O-vacancy defect near the interface of an amorphous ZrO$_{2}$ film on amorphous Al$_{2}$O$_{3}$, a-Al$_{2}$O$_{3}$ side, 3.1 Å from interface 2, site with 3 Al nearest neighbors by hybrid DFT (HSE06) (remark: one site in one model; shallow levels aren't counted; the defect moves or rebonds away from this site; a lower structure may be missing) => stable charge with the Fermi level at the VBM of amorphous ZrO2 2 e, stable charge with the Fermi level at the CBM of amorphous ZrO2 0.00 e